When Br at the I position (BrI) (3-fold site) in RbBeI3 (C2/m) (1 in 18) is calculated with HSE06, the substitution energy is -0.66 eV.

We ran BEEF-vdW on Ga at the Al position (GaAl) in Ti6Al2N (P-3m1) (1 in 6) (remark: doubtful: it includes the strain energy of another functional's geometry) and found that its substitution energy is -0.13 eV.

We ran vdW-DF-cx on O at the C position (OC) in Si5C (Cmc2_1) (1 in 6) (remark: doubtful: it includes the strain energy of another functional's geometry) and found that its substitution energy is -3.37 eV.

When I at the Se position (ISe) in Cu2CdSiS2Se2 (Fmm2) (1 in 8) is calculated with r2SCAN+D3(BJ) (remark: doubtful: it includes the strain energy of another functional's geometry), the substitution energy is 2.04 eV.

We ran PBEsol on Ta at the Ti position (TaTi) in TiMo3 (Fm-3m) (1 in 8) and found that its substitution energy is 0.01 eV.

When Be at the Ge position (BeGe) in rutile germanium dioxide (P4_2/mnm) (1 in 8) is calculated with LDA (remark: doubtful: it includes the strain energy of another functional's geometry), the substitution energy is 3.01 eV.

We ran PET-OMat-S+D3(BJ) (machine-learned potential) on K at the Sc position (KSc) (site 1 of 2) in Y3ScO6 (R-3) (1 in 4) and found that its substitution energy is 10.45 eV.

When Sn at the Ga position (SnGa) in Zr5Co2Ga (I4/mcm) (1 in 4) is calculated with r2SCAN+rVV10, the substitution energy is -0.08 eV.

We ran r2SCAN on vanadium at the Pd position in C11b Ti2Pd (1 in 9) and found that its substitution energy is 1.48 eV.

When Cd at the Mg position (CdMg) in MgYIn (P31m) (1 in 9) is calculated with SOGGA (remark: doubtful: it includes the strain energy of another functional's geometry), the substitution energy is -0.16 eV.

We ran r2SCAN on Nb at the Hf position (NbHf) in HfTiGe (P4/nmm) (1 in 8) and found that its substitution energy is 0.53 eV.

When Sb at the Se position (SbSe) (site 1 of 2) in Hf5S6Se4 (C2/m) (1 in 12) is calculated with rev-vdW-DF2 (remark: doubtful: it includes the strain energy of another functional's geometry), the substitution energy is 2.69 eV.

When Br at the Se position (BrSe) (site 2 of 4) in In2GaSe2S (P3m1) (1 in 16) is calculated with HSE06+D3(BJ) (remark: doubtful: it includes the strain energy of another functional's geometry), the substitution energy is 0.84 eV.

When Na at the Bi position (NaBi) in Bi2Si3O9 (P6_3/m) (1 in 4) is calculated with PBEsol, the substitution energy is 2.27 eV.

When In substituting for Cd (site 2 of 3) in Cd3Zn2S5 (Cm) (1 in 9) is calculated with r2SCAN+D3(BJ), the substitution energy is 1.09 eV.

When Sn at the Al position (SnAl) in Ga3AlP3Sb (Amm2) (1 in 4) is calculated with r2SCAN+rVV10, the substitution energy is 1.92 eV.

We ran SevenNet-l3i5 (machine-learned potential) on Zr at the Ta position (ZrTa) in HfTa2Nb2C5 (R-3m) (1 in 8) and found that its substitution energy is -0.70 eV.

When Br at the Cl position (BrCl) (2-fold site) in tetragonal cesium strontium chloride (1 in 18) is calculated with MACE-MPA-0 (machine-learned potential), the substitution energy is 0.41 eV.

We ran HSE06 on Au substituting for Si in MgCu2SiSe4 (Pmn21) (1 in 4) (remark: doubtful: it includes the strain energy of another functional's geometry) and found that its substitution energy is 3.63 eV.

When Sb substituting for Ni (site 1 of 2) in Ni3V2O8 (Cmce) (1 in 6) is calculated with PBEsol, the substitution energy is 0.89 eV.

We ran MACE-MPA-0 (machine-learned potential) on Au at the Pt position (AuPt) (next to 4 Ge, 3 Pd and 3 Pt) in PdPt2NiGe2 (P3m1) (1 in 12) and found that its substitution energy is 1.03 eV.

When Au at the Ni position (AuNi) (site 7 of 7) in IrNi7GeSi7 (Pm) (1 in 14) is calculated with HSE06, the substitution energy is 1.65 eV.

We ran PET-OMAD-S (machine-learned potential) on Se at the S position (SeS) (next to 1 Ca and 3 Mo) in Chevrel phase CaMo6S8 (1 in 16) and found that its substitution energy is 0.61 eV.

When Te at the P position (TeP) (site 1 of 2) in Al3PAs2 (Pm) (1 in 8) is calculated with PBEsol (remark: doubtful: the k-mesh, or the interpolation on it, may be too coarse), the substitution energy is 1.17 eV.